Computed values

When LaCuAlSi2 in I4mm, #107 is calculated with PBEsol, the N(E) within ~0.2 eV of EF is 0.242 states/eV per atom, the modulus of rigidity (Hill average) is 53.64 GPa, the Young's modulus (Voigt–Reuss–Hill average) is 135.8 GPa, the elastic stiffness constant C11 is 145.2 GPa, the elastic stiffness constant C12 is 66.65 GPa and the elastic stiffness constant C13 is 70.21 GPa.
We ran PBEsol on PtAgIn6 in P-6m2, #187 and found that its lowest optical-branch frequency at the BZ center (negative for an imaginary mode) is -51.17 cm^-1.
We ran PBEsol on CaPt2BP in I4mm, #107 and found that its lowest optical-branch frequency at the BZ center (negative for an imaginary mode) is 25.06 cm^-1.
When SrCaTi2F10 in C2 is calculated with r2SCAN, the formation enthalpy is -3.9 eV/atom.
When B3PSb2 in P3m1 is calculated with r2SCAN, the formation enthalpy is 0.2 eV/atom.
We ran PBEsol on double perovskite LiLa2NbO6 (-0.5% biaxial strain in the (001) plane) and found that its strain-induced change in total energy is 0.328 meV atom⁻¹ and its mean in-plane normal stress in the tension-positive convention is -0.839 GPa.
When scandium sesquiselenide in Pnma, #62 (+4.5% biaxial strain in the (001) plane) is calculated with LDA, the strain-induced change in total energy is 35.78 meV atom⁻¹ and the mean in-plane normal stress in the tension-positive convention is 5.929 GPa.
When HfNbTa2C4 in P2/m, #10 is calculated with HSEsol+SOC, the N(E) within ~0.2 eV of EF is 0.244 states/eV per atom.
When Rb2CrF5 in P4/mmm, #123 (+4.5% biaxial strain in the (001) plane) is calculated with rMGGAC, the net magnetic moment μ is 0.0 μ_B/atom.
When MgHg3O4 in I4/mmm, #139 is calculated with LDA, the formation enthalpy is -1.2 eV/atom.
We ran r2SCAN on 3R-YCuO2 (-1% uniaxial strain along [11-20]) (remark: without LO-TO splitting) and found that its highest phonon wavenumber at q = 0 (without LO–TO splitting) is 680 cm^-1.
When ZnPd2Cu in Fm-3m, #225 (-0.8% biaxial strain in the (110) plane) is calculated with r2SCAN (remark: without LO-TO splitting), the highest phonon wavenumber at q = 0 (without LO–TO splitting) is 223 cm^-1.
We ran r²SCAN+rVV10 on Ba3NiO4 in R-3c and found that its net magnetic moment μ is 0.2 μ_B/atom.
We ran AM05 on Hg2SeS in P-4m2 (remark: doubtful: it includes the strain energy of another functional's geometry) and found that its ΔE_mix vs. F-43m HgSe and F-43m HgS is 5.101 meV atom⁻¹.
When AlGa3O4 in C2 is calculated with r²SCAN+D3(BJ)-ATM, the volume per atom is 13 Å3/atom.
We ran r2SCAN on TiHfN2 in R-3m, #166 and found that its N(E) within ~0.2 eV of EF is 0.393 states/eV per atom, its mean carrier speed at the Fermi energy is 6.460 10⁵ m/s, its direction-averaged Drude plasma frequency is 7.099 eV, its free-carrier plasma energy in the ab plane is 7.436 eV, its ħω_p,c is 6.370 eV and its direction-averaged ρλ is 7.300 10⁻¹⁶ Ω m².